Q: What does DFT (LDA) give for Co₂GaGe (space group #225)?
A: The density of states within about 0.2 eV of the Fermi level is 0.431 states/eV per atom, the mean Fermi velocity is 4.394 10⁵ m/s, the spin polarisation near the Fermi level is 20.03 % and the largest spin moment on one atom is 0.591 μB.

Q: What does r2SCAN+rVV10 give for Ag₂CuIn (space group #139)?
A: The density of states within about 0.2 eV of the Fermi level is 0.287 states/eV per atom and the mean Fermi velocity is 12.32 10⁵ m/s.

Task: estimate the DFT (r2SCAN) result for Ta4Cu3 (space group P6/mmm).
Answer: density of states within about 0.2 eV of the Fermi level 0.736 states/eV per atom

Q: What does hybrid DFT (HSE06) give for CNS₂Y₄ (space group #10)?
A: The density of states within about 0.2 eV of the Fermi level is 0.194 states/eV per atom.

Q: What does optB88-vdW give for Li₅Pd (space group #189) (in the Mg₅Pd lattice)?
A: The density of states within about 0.2 eV of the Fermi level is 0.359 states/eV per atom.

Q: What does DFT (PBEsol) give for Cr₂N (space group #194)?
A: The density of states within about 0.2 eV of the Fermi level is 1.018 states/eV per atom.

Q: What does WC give for Cu₅Mg (space group #189)?
A: The density of states within about 0.2 eV of the Fermi level is 0.301 states/eV per atom.

Task: estimate the DFT (LDA) result for CoFePbTa (space group #216).
Answer: density of states within about 0.2 eV of the Fermi level 0.370 states/eV per atom, mean Fermi velocity 2.546 10⁵ m/s, spin polarisation near the Fermi level 52.37 % and largest spin moment on one atom 1.091 μB

Q: What does rev-vdW-DF2 give for LaPPt (space group #187)?
A: The density of states within about 0.2 eV of the Fermi level is 0.394 states/eV per atom and the mean Fermi velocity is 3.293 10⁵ m/s.

Q: What does SG4 give for Lu₂Pd₂Si (space group #71) (remark: doubtful)?
A: The density of states within about 0.2 eV of the Fermi level is 0.620 states/eV per atom.

Q: What does DFT (PBEsol) give for Sc4PAsBi2 (space group P2/m) (at 0.5 GPa)?
A: The density of states within about 0.2 eV of the Fermi level is 0.386 states/eV per atom.

Task: estimate the r2SCAN-L result for AlCd₈ (space group #139).
Answer: density of states within about 0.2 eV of the Fermi level 0.336 states/eV per atom

Task: estimate the DFT (PBEsol) result for BaAu2GaGe (space group I-4m2) (-2.25% biaxial strain in the (110) plane, other dimensions held).
Answer: density of states within about 0.2 eV of the Fermi level 0.448 states/eV per atom, energy relative to the unstrained cell 12.00 meV/atom and mean in-plane stress, positive in tension -4.034 GPa

Task: estimate the DFT (r2SCAN) result for C₂CaNi (space group #38).
Answer: density of states within about 0.2 eV of the Fermi level 0.113 states/eV per atom

Task: estimate the TASK result for Pd₂Si₄TiV (space group #123) (remark: doubtful: the cells may be in different spin or electronic states, so their differences needn't come from the stated change).
Answer: density of states within about 0.2 eV of the Fermi level 0.547 states/eV per atom

Task: estimate the DFT (LDA) result for HfAgPtPd (space group Pmmm).
Answer: density of states within about 0.2 eV of the Fermi level 0.838 states/eV per atom and mean Fermi velocity 3.231 10⁵ m/s

Task: estimate the hybrid DFT (HSE06) result for Ag₅Cu (space group #123).
Answer: density of states within about 0.2 eV of the Fermi level 0.236 states/eV per atom

Task: estimate the HISS+SOC result for AlBTa₂ (space group #194).
Answer: density of states within about 0.2 eV of the Fermi level 0.195 states/eV per atom

Task: estimate the DFT (PBEsol) result for CdRu₂Sc₃ (space group #123) (remark: doubtful).
Answer: density of states within about 0.2 eV of the Fermi level 0.654 states/eV per atom

Task: estimate the BLYP result for NTiW (space group #12) (in the WMoN lattice).
Answer: density of states within about 0.2 eV of the Fermi level 0.716 states/eV per atom

Q: What does DFT (PBEsol) give for Mg2Sc6O (space group Fm-3m)?
A: The density of states within about 0.2 eV of the Fermi level is 1.074 states/eV per atom, the shear modulus (Hill average) is 43.06 GPa, the Young's modulus (Hill average) is 106.1 GPa, the elastic constant C11 is 102.7 GPa, the elastic constant C12 is 47.74 GPa and the elastic constant C44 is 58.17 GPa.

Task: estimate the DFT (LDA) result for CaPtSi₃ (space group #107).
Answer: density of states within about 0.2 eV of the Fermi level 0.278 states/eV per atom

Q: What does r2SCAN+SOC give for SrMgIn2Al (space group I-4m2)?
A: The density of states within about 0.2 eV of the Fermi level is 0.240 states/eV per atom.

Task: estimate the OFR2 result for Zr4AuZn3 (space group P4/mmm).
Answer: density of states within about 0.2 eV of the Fermi level 0.636 states/eV per atom

Task: estimate the DFT (PBEsol) result for GeSn (space group #186) (uniaxial strain ε = +0.5% along [0001]).
Answer: density of states within about 0.2 eV of the Fermi level 0.042 states/eV per atom, energy relative to the unstrained cell 0.226 meV/atom and uniaxial stress, positive in tension 0.526 GPa

Q: What does PBEsol+SOC give for CaAgZnSi2 (space group I-4m2)?
A: The density of states within about 0.2 eV of the Fermi level is 0.206 states/eV per atom.

Q: What does DFT (LDA) give for D03 AlFe₃ (+3.6% (111) biaxial strain, out-of-plane dimension fixed)?
A: The density of states within about 0.2 eV of the Fermi level is 1.167 states/eV per atom, the mean Fermi velocity is 2.280 10⁵ m/s, the spin polarisation near the Fermi level is -54.18 % and the largest spin moment on one atom is 2.484 μB.
Experimentally, unstrained AlFe3 (Fm-3m) has an ordered moment of 2.2 μB (for Fe, Fe site with eight Fe neighbours).

Task: estimate the hybrid DFT (HSE06) result for AgB (space group #164).
Answer: density of states within about 0.2 eV of the Fermi level 0.287 states/eV per atom and mean Fermi velocity 9.815 10⁵ m/s

Task: estimate the DFT (r2SCAN) result for As₂BaInS₄ (space group #23) (in the BaAu₂InS₄ lattice).
Answer: density of states within about 0.2 eV of the Fermi level 0.249 states/eV per atom

Q: What does DFT (r2SCAN) give for CeCo₂P₂ (space group #139) (remark: doubtful)?
A: The density of states within about 0.2 eV of the Fermi level is 0.698 states/eV per atom, the spin polarisation near the Fermi level is -42.90 % and the largest spin moment on one atom is 1.080 μB.

Task: estimate the DFT (PBEsol) result for GaNi₂Y₂ (space group #71) (+1.5% (001) biaxial strain).
Answer: density of states within about 0.2 eV of the Fermi level 0.691 states/eV per atom, energy relative to the unstrained cell 3.932 meV/atom and mean in-plane stress, positive in tension 2.325 GPa

Task: estimate the TM result for Ti3N (space group P6322) (remark: doubtful: the average over energy may be far from the value at the Fermi level itself, and can even change the other way).
Answer: density of states within about 0.2 eV of the Fermi level 0.539 states/eV per atom